Relaxed structures from a DFT study of an N vacancy near the interface of Al2SiO5 on GaN(0001)

They can include metastable forms and reference structures, such as a clean host or a free molecule. Learned potentials proposed many of the starting structures, and made any amorphous part.

A periodic cell (Al30Ga75H4N74O76Si15, charge +1), relaxed in r2SCAN:
274
Lattice="11.4785 0 0 -0.4415 11.47 0 0.5053 -0.5656 23.5528" pbc="T T T"
N 3.597 0.921 0.035
N 0.48 1.662 0.081
N 2.71 3.959 0.083
N 8.085 5.539 0.081
N 10.29 7.834 0.065
N 7.245 8.599 0.061
N 0.997 10.127 0.052
N 9.388 10.862 0.091
Ga 8.467 0.702 0.54
Ga 5.394 1.493 0.497
Ga 3.637 7.527 0.548
Ga 7.58 3.731 0.586
Ga 4.522 4.508 0.579
Ga 1.423 5.291 0.629
Ga 9.883 5.997 0.621
Ga 6.703 6.815 0.636
Ga 5.852 9.821 0.582
Ga 2.817 10.553 0.609
Ga 2.258 2.192 0.701
Ga 10.716 3.001 0.693
Ga 0.589 8.321 0.667
Ga 8.948 9.068 0.738
Ga -0.324 11.373 0.735
N 8.472 0.674 2.51
N 5.398 1.437 2.482
N 7.599 3.728 2.542
N 3.614 7.547 2.542
N 5.845 9.869 2.542
N 2.295 2.182 2.625
N 10.695 2.97 2.625
N 4.513 4.483 2.552
N 1.424 5.28 2.583
N 9.827 6.023 2.58
N 6.724 6.796 2.591
N 0.559 8.32 2.601
N 2.754 10.608 2.57
N 8.949 9.088 2.653
N -0.347 11.37 2.652
Ga 6.711 0.175 3.185
Ga 3.644 0.915 3.209
Ga 8.914 2.455 3.204
Ga 5.83 3.216 3.181
Ga 2.751 3.987 3.205
Ga 11.144 4.757 3.241
Ga 8.047 5.516 3.202
Ga 4.946 6.273 3.18
Ga 1.88 7.046 3.242
Ga 10.272 7.8 3.248
Ga 7.156 8.58 3.216
Ga 4.075 9.326 3.187
Ga 0.533 1.688 3.273
Ga 0.998 10.102 3.252
Ga 9.353 10.883 3.252
N 6.712 0.166 5.147
N 5.825 3.213 5.142
N 4.94 6.27 5.14
N 3.621 0.915 5.176
N 0.531 1.682 5.216
N 8.922 2.448 5.162
N 2.732 3.972 5.166
N 11.133 4.738 5.186
N 8.039 5.509 5.16
N 1.855 7.041 5.189
N 10.254 7.809 5.196
N 7.149 8.577 5.167
N 4.061 9.332 5.153
N 0.972 10.106 5.203
N 9.359 10.878 5.198
Ga 8.471 0.675 5.818
Ga 5.387 1.437 5.787
Ga 2.297 2.196 5.831
Ga 10.686 2.957 5.832
Ga 7.591 3.721 5.786
Ga 4.496 4.492 5.788
Ga 1.42 5.25 5.819
Ga 9.808 6.016 5.801
Ga 6.699 6.786 5.782
Ga 3.631 7.544 5.796
Ga 0.542 8.322 5.838
Ga 8.913 9.084 5.814
Ga 5.822 9.846 5.795
Ga 2.741 10.595 5.824
Ga 11.566 -0.094 5.86
N 5.368 1.434 7.747
N 7.585 3.713 7.745
N 4.477 4.484 7.742
N 9.811 6.01 7.746
N 6.687 6.786 7.736
N 3.622 7.534 7.739
N 5.81 9.843 7.748
N 11.552 -0.087 7.829
N 8.469 0.671 7.772
N 2.287 2.178 7.811
N 10.695 2.944 7.794
N 1.41 5.242 7.767
N 0.541 8.334 7.792
N 8.908 9.083 7.769
N 2.719 10.585 7.803
Ga 3.616 0.899 8.346
Ga 8.027 5.519 8.327
Ga 6.693 0.156 8.364
Ga 8.923 2.455 8.402
Ga 5.801 3.229 8.366
Ga 2.725 3.971 8.441
Ga 11.13 4.734 8.403
Ga 4.924 6.258 8.403
Ga 1.868 7.029 8.391
Ga 10.243 7.801 8.371
Ga 7.136 8.566 8.393
Ga 4.058 9.293 8.412
Ga 9.336 10.86 8.441
Ga 0.533 1.684 8.508
Ga 0.942 10.116 8.475
N 6.663 0.171 10.3
O 3.676 0.805 10.311
N 5.77 3.225 10.317
N 8.032 5.533 10.257
N 1.862 7.033 10.321
N 10.253 7.792 10.305
N 7.119 8.564 10.348
N 8.917 2.472 10.375
N 2.698 3.972 10.386
N 11.125 4.725 10.371
N 4.917 6.238 10.358
N 4.048 9.259 10.354
N 9.286 10.868 10.411
N 0.532 1.69 10.507
N 0.902 10.157 10.493
Ga 8.398 0.695 10.95
Ga 5.395 1.438 10.94
Ga 7.56 3.783 10.858
Ga 9.788 6.025 10.881
Ga 6.681 6.766 10.914
Ga 0.53 8.286 10.929
Ga 4.45 4.49 11.03
Ga 1.408 5.279 10.974
Ga 8.895 9.028 11.018
Ga 5.794 9.845 10.968
Ga 2.732 10.479 11.043
Ga 10.669 2.973 11.056
Ga 3.608 7.49 11.105
Ga 11.431 -0.049 11.153
Ga 2.265 2.264 11.353
H 9.107 8.843 12.517
O 7.514 3.839 12.71
O 9.737 5.712 12.735
O 6.792 6.433 12.711
O 0.837 8.021 12.727
O 5.812 10.231 12.72
O 8.137 1.012 12.828
O 5.393 1.758 12.79
O 3.122 10.31 12.778
O 4.15 4.166 12.894
O 1.174 5.366 12.889
O 3.548 7.049 12.88
O 10.744 0.307 13.006
O 10.887 3.13 13.04
Al 7.006 2.282 13.385
Al 3.762 2.197 13.476
Al 11.086 4.854 13.514
Al 8.131 5.438 13.538
Al 2.143 6.62 13.788
Al 9.156 0.024 13.885
Al 11.053 1.703 14.112
Si 0.418 8.707 14.13
O 7.933 9.94 14.116
Si 6.215 9.963 14.222
O 0.971 10.212 14.188
Si 2.552 10.741 14.206
O 3.05 0.867 14.339
Al 6.227 6.982 14.328
Si 4.255 4.684 14.44
O 10.39 8.516 14.537
O 7.98 6.979 14.729
O 5.744 8.546 14.783
O 8.784 4.484 14.876
O 5.563 5.466 14.874
Al 8.736 8.531 14.964
O 7.082 2.458 15.052
O 4.03 3.149 15.065
O 2.968 5.49 15.1
O 1.204 7.562 15.069
O 6.413 -0.322 15.273
O 9.697 1.025 15.274
O 0.731 1.895 15.317
O 11.211 5.287 15.285
O 3.228 10.133 15.542
Si 9.776 4.809 16.033
Al 0.141 6.82 16.426
O 8.745 9.376 16.446
Al 1.197 0.852 16.565
Si 6.715 2.563 16.556
Al 3.648 2.509 16.778
O 10.156 3.374 16.777
O 0.765 10.609 16.761
Al 6.143 -0.032 16.939
O 5.349 1.695 16.885
Al 9.544 1.483 17.049
O 1.945 3.535 17.028
Al 2.88 5.144 16.972
O 9.71 6.153 16.97
O 2.832 0.972 17.203
Al 2.842 10.619 17.163
O 6.864 3.954 17.292
O 7.691 1.43 17.402
O 1.509 6.218 17.4
O 11.26 8.193 17.448
Al 0.333 3.264 17.593
O 4.189 4.01 17.653
O 3.922 6.662 17.682
O 11.413 1.429 17.848
O 6.761 6.827 17.778
Si 0.497 9.51 17.926
Si 8.32 9.726 17.912
O 6.72 10.167 17.912
O 4.393 10.823 18.036
O 2.138 9.144 18.128
O 9.481 -0.207 18.233
Al 8.484 6.719 18.276
Al 2.428 7.392 18.432
Si 5.346 6.926 18.526
Al 5.693 4.147 18.592
O 8.6 8.43 18.834
O 11.36 4.112 19.041
O 9.215 2.512 19.099
Al 10.87 0.239 19.241
Al 5.459 10.03 19.217
O 11.373 10.291 19.176
O 8.861 5.262 19.266
O 4.963 8.322 19.268
Al 7.609 1.752 19.408
Si 9.816 4.023 19.547
O 6.258 2.836 19.619
O 5.412 5.619 19.556
O 7.108 0.151 20.032
O 2.077 6.985 20.032
O 10.717 0.933 20.914
O 5.352 10.033 21.066
O 10.178 3.71 21.171
O 1.763 -0.373 21.328
O 7.805 2.112 21.279
O 1.461 2.564 21.306
O 2.341 4.734 21.294
O 9.383 7.28 21.311
O 8.039 9.836 21.326
O 4.66 2.671 21.393
O 6.351 7.519 21.355
O 2.931 9.042 21.372
Si 6.297 2.978 21.502
O 6.731 4.523 21.493
Al 5.674 5.894 21.518
O 0.279 6.01 21.453
Si 2.426 6.366 21.477
O 4.057 6.691 21.498
O 0.229 8.643 21.454
Si 6.764 10.792 21.489
Al 0.488 4.222 21.564
Al 4.609 8.448 21.557
Al 9.517 2.118 21.674
Al 7.937 8.128 21.721
Al 0.873 0.998 21.782
Al 3.087 3.221 21.786
Si 1.519 9.585 21.829
Si 10.875 7.303 21.857
H 4.043 0.345 22.568
H 8.534 4.986 22.613
H 9.898 10.222 22.625
N 7.194 -0.341 23.254
N 6.349 2.684 23.395
N 2.317 6.518 23.366
N 9.487 1.919 23.511
N 11.692 4.155 23.502
N 5.48 5.714 23.532
N 4.634 8.739 23.508

A periodic cell (Al30Ga75H4N74O76Si15, net moment 1 μB), relaxed in r2SCAN:
274
Lattice="11.4785 0 0 -0.4415 11.47 0 0.5053 -0.5656 23.5528" pbc="T T T"
N 3.597 0.919 0.027
N 0.997 10.125 0.044
N 0.48 1.66 0.074
N 2.71 3.959 0.075
N 8.086 5.537 0.073
N 10.289 7.831 0.055
N 7.245 8.599 0.054
N 9.389 10.861 0.083
Ga 8.465 0.699 0.541
Ga 5.395 1.491 0.494
Ga 3.637 7.525 0.549
Ga 7.58 3.73 0.586
Ga 4.522 4.507 0.576
Ga 1.422 5.289 0.626
Ga 9.883 5.995 0.619
Ga 6.704 6.814 0.635
Ga 5.853 9.822 0.582
Ga 2.818 10.552 0.608
Ga 2.259 2.19 0.698
Ga 10.716 2.999 0.693
Ga 0.589 8.319 0.662
Ga 8.949 9.068 0.736
Ga -0.324 11.371 0.733
N 8.473 0.672 2.507
N 5.399 1.437 2.475
N 7.599 3.728 2.539
N 4.514 4.483 2.546
N 3.614 7.545 2.537
N 5.846 9.868 2.539
N 2.294 2.181 2.62
N 10.695 2.969 2.621
N 1.423 5.279 2.577
N 9.828 6.022 2.575
N 6.725 6.795 2.586
N 0.56 8.318 2.594
N 8.95 9.086 2.649
N 2.755 10.606 2.565
N -0.346 11.367 2.647
Ga 6.712 0.175 3.185
Ga 3.646 0.914 3.209
Ga 8.914 2.454 3.205
Ga 5.831 3.215 3.182
Ga 2.751 3.986 3.204
Ga 11.144 4.755 3.243
Ga 8.047 5.514 3.203
Ga 4.947 6.272 3.182
Ga 1.88 7.044 3.242
Ga 10.273 7.798 3.248
Ga 7.157 8.579 3.219
Ga 4.076 9.325 3.189
Ga 0.533 1.687 3.274
Ga 0.999 10.1 3.253
Ga 9.354 10.881 3.253
N 6.714 0.164 5.146
N 5.827 3.212 5.141
N 4.942 6.268 5.14
N 3.623 0.914 5.173
N 0.532 1.681 5.216
N 8.923 2.447 5.163
N 2.734 3.972 5.165
N 11.135 4.737 5.187
N 8.042 5.508 5.16
N 1.856 7.039 5.188
N 10.256 7.807 5.195
N 7.152 8.575 5.168
N 4.063 9.33 5.152
N 0.973 10.105 5.202
N 9.361 10.875 5.199
Ga 8.473 0.672 5.821
Ga 5.388 1.435 5.789
Ga 2.298 2.195 5.831
Ga 10.687 2.955 5.835
Ga 7.592 3.72 5.789
Ga 4.498 4.49 5.79
Ga 1.421 5.249 5.821
Ga 9.81 6.015 5.804
Ga 6.701 6.785 5.785
Ga 3.632 7.543 5.798
Ga 0.543 8.321 5.84
Ga 8.916 9.082 5.818
Ga 5.823 9.845 5.796
Ga 2.743 10.595 5.826
Ga 11.567 -0.096 5.865
N 7.587 3.713 7.749
N 4.477 4.484 7.745
N 6.689 6.785 7.739
N 3.623 7.534 7.742
N 11.553 -0.089 7.836
N 8.47 0.669 7.778
N 5.369 1.434 7.751
N 2.286 2.178 7.812
N 10.697 2.943 7.8
N 1.411 5.243 7.771
N 9.813 6.01 7.751
N 0.542 8.332 7.796
N 8.911 9.082 7.775
N 5.811 9.842 7.752
N 2.72 10.586 7.806
Ga 3.615 0.9 8.35
Ga 8.029 5.519 8.33
Ga 6.694 0.156 8.367
Ga 8.924 2.454 8.405
Ga 5.803 3.228 8.367
Ga 2.726 3.969 8.441
Ga 11.131 4.732 8.406
Ga 4.926 6.258 8.403
Ga 1.869 7.03 8.394
Ga 10.245 7.802 8.377
Ga 7.137 8.566 8.395
Ga 4.058 9.293 8.415
Ga 0.536 1.682 8.515
Ga 0.946 10.115 8.481
Ga 9.339 10.858 8.45
N 6.663 0.17 10.308
O 3.672 0.812 10.321
N 5.772 3.225 10.322
N 8.034 5.534 10.263
N 1.868 7.03 10.328
N 10.257 7.792 10.316
N 8.919 2.471 10.383
N 2.702 3.968 10.389
N 11.127 4.723 10.379
N 4.919 6.238 10.361
N 7.121 8.563 10.351
N 4.05 9.259 10.36
N 9.29 10.866 10.427
N 0.536 1.688 10.52
N 0.905 10.154 10.505
Ga 5.394 1.438 10.942
Ga 7.562 3.782 10.858
Ga 9.791 6.025 10.883
Ga 6.682 6.767 10.915
Ga 0.536 8.285 10.933
Ga 8.399 0.694 10.957
Ga 4.453 4.49 11.027
Ga 1.412 5.276 10.972
Ga 8.896 9.024 11.024
Ga 5.797 9.843 10.968
Ga 2.734 10.482 11.046
Ga 10.671 2.97 11.061
Ga 3.613 7.49 11.108
Ga 11.437 -0.052 11.169
Ga 2.271 2.261 11.357
H 9.07 8.816 12.527
O 7.512 3.845 12.714
O 9.739 5.717 12.743
O 6.79 6.438 12.717
O 0.855 8.018 12.738
O 5.817 10.216 12.725
O 8.128 1.017 12.839
O 5.386 1.761 12.797
O 3.133 10.339 12.785
O 4.153 4.179 12.895
O 1.18 5.369 12.893
O 3.557 7.061 12.89
O 10.735 0.315 13.036
O 10.884 3.137 13.059
Al 6.998 2.289 13.384
Al 3.752 2.202 13.476
Al 11.092 4.86 13.512
Al 8.129 5.443 13.537
Al 2.142 6.634 13.782
Al 9.147 0.038 13.903
Al 11.04 1.714 14.131
Si 0.424 8.712 14.133
O 7.931 9.951 14.133
Si 6.214 9.964 14.229
O 0.977 10.217 14.187
Si 2.555 10.753 14.213
Al 6.226 6.989 14.332
O 3.044 0.879 14.365
Si 4.253 4.694 14.438
O 10.393 8.524 14.53
O 7.981 6.991 14.732
O 5.745 8.55 14.801
O 8.762 4.496 14.888
O 5.559 5.476 14.883
Al 8.741 8.54 14.963
O 7.075 2.463 15.052
O 4.025 3.159 15.064
O 2.967 5.5 15.1
O 1.204 7.568 15.078
O 6.405 -0.317 15.275
O 9.683 1.036 15.298
O 0.718 1.907 15.341
O 11.206 5.292 15.284
O 3.227 10.137 15.548
Si 9.77 4.816 16.031
Al 0.144 6.818 16.429
O 8.767 9.377 16.451
Al 1.19 0.842 16.568
Si 6.699 2.563 16.552
Al 3.636 2.511 16.773
O 10.152 3.379 16.765
O 0.755 10.601 16.755
Al 6.153 -0.023 16.943
O 5.332 1.699 16.877
O 1.95 3.539 17.017
Al 2.885 5.148 16.967
O 9.712 6.158 16.971
Al 9.53 1.499 17.073
O 2.821 0.97 17.213
Al 2.85 10.624 17.169
O 6.861 3.95 17.294
O 7.664 1.415 17.399
O 1.513 6.217 17.401
O 11.265 8.186 17.458
Al 0.333 3.257 17.563
O 4.186 4.01 17.654
O 3.924 6.663 17.678
O 6.765 6.825 17.772
O 11.411 1.426 17.851
Si 0.498 9.507 17.926
Si 8.324 9.725 17.913
O 6.724 10.158 17.904
O 4.401 10.831 18.039
O 2.141 9.148 18.128
O 9.473 -0.206 18.245
Al 8.486 6.716 18.275
Al 2.431 7.393 18.431
Si 5.349 6.926 18.52
Al 5.689 4.145 18.592
O 8.601 8.427 18.832
O 11.358 4.105 19.011
O 9.209 2.503 19.054
Al 10.87 0.237 19.241
Al 5.466 10.031 19.215
O 11.371 10.289 19.173
O 8.859 5.251 19.255
O 4.966 8.324 19.255
Al 7.603 1.746 19.404
Si 9.819 4.011 19.524
O 5.414 5.62 19.549
O 6.254 2.831 19.613
O 7.096 0.146 20.022
O 2.075 6.982 20.029
O 10.716 0.931 20.91
O 10.18 3.693 21.145
O 5.351 10.028 21.062
O 1.76 -0.377 21.319
O 7.813 2.113 21.261
O 1.461 2.561 21.296
O 2.339 4.734 21.285
O 9.38 7.285 21.3
O 6.353 7.519 21.345
O 8.035 9.836 21.311
O 4.659 2.677 21.383
O 0.259 5.999 21.435
O 0.232 8.635 21.444
O 2.931 9.041 21.362
Si 6.296 2.978 21.5
O 6.734 4.522 21.48
Al 5.678 5.894 21.519
Si 2.433 6.364 21.473
O 4.061 6.69 21.486
Si 6.761 10.792 21.486
Al 0.485 4.219 21.561
Al 4.608 8.448 21.56
Al 9.519 2.111 21.679
Al 7.936 8.13 21.718
Al 0.874 0.996 21.779
Al 3.086 3.221 21.782
Si 10.871 7.298 21.849
Si 1.519 9.581 21.823
H 4.044 0.343 22.559
H 8.533 4.985 22.605
H 9.899 10.222 22.617
N 7.194 -0.34 23.243
N 6.35 2.683 23.382
N 2.316 6.517 23.352
N 9.487 1.917 23.509
N 11.691 4.152 23.493
N 5.481 5.713 23.522
N 4.634 8.735 23.502

A periodic cell (Al30Ga75H4N74O76Si15, charge -4, net moment 1 μB), relaxed in r2SCAN:
274
Lattice="11.4785 0 0 -0.4415 11.47 0 0.5053 -0.5656 23.5528" pbc="T T T"
N 3.566 0.928 0.009
N 0.443 1.667 0.043
N 7.215 8.609 0.032
N 0.978 10.14 0.023
N 2.673 3.973 0.071
N 8.053 5.559 0.066
N 10.261 7.852 0.054
N 9.358 10.874 0.061
Ga 8.434 0.731 0.505
Ga 5.364 1.5 0.494
Ga 10.661 3.01 0.643
Ga 7.55 3.736 0.551
Ga 4.486 4.527 0.58
Ga 1.396 5.306 0.631
Ga 9.852 6.01 0.619
Ga 6.673 6.832 0.631
Ga 3.616 7.539 0.55
Ga 5.827 9.842 0.573
Ga 2.801 10.56 0.595
Ga 2.221 2.196 0.68
Ga 0.566 8.337 0.658
Ga 8.91 9.089 0.728
Ga -0.357 11.381 0.711
N 8.445 0.695 2.478
N 5.369 1.456 2.462
N 7.571 3.749 2.508
N 4.488 4.513 2.534
N 3.59 7.569 2.527
N 5.818 9.886 2.527
N 2.729 10.621 2.542
N 2.261 2.201 2.593
N 10.657 2.99 2.575
N 1.397 5.308 2.567
N 9.798 6.046 2.564
N 6.695 6.82 2.578
N 0.534 8.338 2.58
N 8.917 9.105 2.636
N -0.377 11.377 2.616
Ga 6.685 0.197 3.181
Ga 3.617 0.932 3.195
Ga 0.491 1.703 3.238
Ga 8.881 2.474 3.188
Ga 5.805 3.236 3.171
Ga 2.726 4.011 3.186
Ga 11.116 4.771 3.224
Ga 8.017 5.532 3.196
Ga 4.919 6.298 3.192
Ga 1.858 7.07 3.244
Ga 10.246 7.823 3.245
Ga 7.125 8.603 3.229
Ga 4.052 9.35 3.198
Ga 0.976 10.123 3.246
Ga 9.321 10.905 3.242
N 6.682 0.192 5.131
N 3.594 0.94 5.128
N 8.892 2.468 5.133
N 5.803 3.241 5.112
N 2.72 4.016 5.115
N 8.017 5.534 5.142
N 4.917 6.306 5.137
N 4.04 9.364 5.145
N 0.487 1.692 5.156
N 11.116 4.761 5.156
N 1.842 7.072 5.174
N 10.236 7.834 5.18
N 7.123 8.606 5.171
N 0.953 10.127 5.177
N 9.328 10.895 5.177
Ga 8.44 0.696 5.821
Ga 5.343 1.467 5.803
Ga 2.262 2.231 5.77
Ga 10.661 2.973 5.811
Ga 7.564 3.74 5.785
Ga 4.48 4.516 5.789
Ga 1.409 5.276 5.81
Ga 9.792 6.037 5.795
Ga 6.679 6.81 5.794
Ga 3.611 7.586 5.826
Ga 0.529 8.348 5.847
Ga 8.893 9.107 5.824
Ga 5.79 9.885 5.824
Ga 2.718 10.64 5.849
Ga 11.543 -0.081 5.854
N 5.316 1.484 7.72
N 2.208 2.27 7.655
N 10.663 2.972 7.744
N 7.575 3.741 7.721
N 4.478 4.522 7.718
N 1.405 5.285 7.736
N 9.802 6.035 7.725
N 6.676 6.813 7.733
N 11.528 -0.096 7.795
N 8.443 0.691 7.762
N 3.61 7.587 7.761
N 0.53 8.345 7.779
N 8.891 9.098 7.768
N 5.778 9.893 7.771
N 2.695 10.636 7.777
Ga 8.021 5.537 8.326
Ga 6.634 0.243 8.393
Ga 0.532 1.698 8.449
Ga 8.91 2.477 8.396
Ga 5.787 3.246 8.397
Ga 2.718 3.978 8.424
Ga 11.135 4.748 8.369
Ga 4.903 6.287 8.417
Ga 1.857 7.051 8.416
Ga 10.241 7.823 8.383
Ga 7.106 8.604 8.394
Ga 3.492 1.016 8.526
Ga 3.998 9.377 8.476
Ga 0.957 10.133 8.515
Ga 9.315 10.882 8.457
N 8.066 5.57 10.247
N 6.628 0.292 10.312
N 8.946 2.492 10.347
N 5.875 3.338 10.318
N 2.761 3.974 10.325
N 11.16 4.728 10.319
N 1.867 7.014 10.348
N 10.239 7.773 10.313
N 7.087 8.596 10.331
N 0.506 1.623 10.367
N 4.92 6.282 10.36
N 4.003 9.334 10.424
N 9.247 10.848 10.431
N 0.844 10.033 10.468
Ga 2.844 1.52 10.863
Ga 7.618 3.809 10.864
Ga 1.477 5.195 10.943
Ga 9.827 6.003 10.856
Ga 6.685 6.786 10.884
Ga 0.525 8.247 10.947
Ga 5.767 9.942 10.918
Ga 11.487 -0.096 11.021
Ga 8.391 0.726 10.979
Ga 10.758 2.939 10.956
Ga 4.459 4.482 10.993
Ga 8.867 9.015 11.015
Ga 5.293 1.578 11.09
Ga 3.613 7.532 11.121
Ga 2.717 10.601 11.362
H 8.995 8.639 12.501
O 6.078 10.401 12.621
O 2.268 2.17 12.705
O 7.703 3.874 12.723
O 9.83 5.719 12.732
O 6.844 6.415 12.68
O 0.939 8.135 12.788
O 11.156 0.331 12.921
O 8.462 1.108 12.868
O 11.076 3.138 12.898
O 4.205 4.172 12.885
O 1.198 5.426 12.865
O 3.589 7.001 12.892
O 5.679 1.916 12.991
O 3.38 9.887 13.071
Al 0.705 1.787 13.418
Al 3.932 2.181 13.46
Al 7.294 2.324 13.481
Al 11.161 4.808 13.464
Al 8.222 5.478 13.498
Al 2.144 6.653 13.756
Al 9.603 0.174 13.882
O 8.178 10.11 14.047
Si 6.484 10.095 14.104
Si 0.564 8.809 14.206
Al 6.323 7.033 14.266
Si 4.266 4.734 14.406
Si 2.929 10.646 14.382
O 3.583 0.75 14.453
O 1.321 10.205 14.502
O 8.109 7.044 14.629
O 5.97 8.657 14.617
O 10.511 8.832 14.557
Al 8.829 8.63 14.848
O 8.71 4.54 14.916
O 5.53 5.593 14.862
O 0.839 1.753 15.122
O 4.071 3.203 15.082
O 2.94 5.481 15.093
O 1.191 7.535 15.109
O 6.519 -0.302 15.212
O 7.394 2.337 15.178
O 11.189 5.244 15.267
O 9.856 0.653 15.51
O 3.566 10.25 15.918
Si 9.762 4.766 16.027
Al 0.105 6.762 16.418
O 8.6 9.176 16.446
Al 1.037 0.811 16.483
Si 6.723 2.416 16.581
Al 5.595 -0.379 16.65
Al 3.645 2.413 16.677
O 5.329 1.527 16.794
O 10.088 3.353 16.834
Al 2.765 5.046 16.918
O 0.755 10.591 16.923
Al 9.484 1.375 16.978
O 1.753 3.531 16.968
O 9.709 6.112 16.977
O 2.69 0.995 17.202
O 6.623 3.874 17.214
O 1.462 6.183 17.416
O 11.171 8.141 17.43
Al 2.646 10.665 17.409
O 7.781 1.575 17.573
Al 11.702 3.231 17.681
O 4.011 3.891 17.7
O 3.887 6.624 17.674
O 6.706 6.782 17.727
Si 8.132 9.686 17.847
O 6.518 10.116 17.78
O 11.308 1.388 17.865
Si 0.392 9.422 17.998
O 9.36 -0.309 18.243
Al 8.429 6.739 18.217
O 2.028 9.067 18.218
O 4.197 10.862 18.253
Al 2.407 7.326 18.434
Si 5.31 6.903 18.507
Al 5.551 4.079 18.566
O 8.43 8.432 18.849
O 11.294 4.11 19.128
Al 10.746 0.152 19.232
Al 5.424 10.072 19.223
O 11.229 10.187 19.233
O 8.805 5.312 19.272
O 4.95 8.31 19.255
Al 7.53 1.73 19.401
O 9.154 2.551 19.444
O 5.364 5.582 19.527
O 6.18 2.817 19.62
Si 9.749 4.093 19.65
O 7.07 0.086 19.97
O 2.047 6.958 20.037
O 10.672 0.906 20.883
O 5.333 10.016 21.075
O 1.733 -0.369 21.284
O 7.653 1.997 21.329
O 1.399 2.569 21.289
O 10.114 3.819 21.277
O 2.305 4.73 21.293
O 9.37 7.305 21.29
O 6.337 7.493 21.326
O 2.91 9.045 21.339
O 8.016 9.848 21.327
O 4.587 2.629 21.388
O 0.249 6.024 21.449
O 0.219 8.644 21.439
Al 9.426 2.145 21.533
Si 6.22 2.942 21.512
O 6.682 4.484 21.477
Al 5.65 5.875 21.504
Si 2.405 6.359 21.485
O 4.036 6.681 21.474
Al 4.589 8.438 21.535
Si 6.736 10.804 21.479
Al 0.443 4.238 21.578
Al 0.813 0.992 21.749
Al 7.909 8.136 21.692
Al 3.028 3.21 21.786
Si 1.504 9.594 21.809
Si 10.853 7.317 21.857
H 4.025 0.36 22.54
H 8.52 5.009 22.599
H 9.86 10.233 22.595
N 7.156 -0.333 23.237
N 2.293 6.533 23.346
N 9.448 1.938 23.416
N 6.289 2.7 23.396
N 11.674 4.177 23.501
N 5.453 5.725 23.509
N 4.61 8.737 23.481
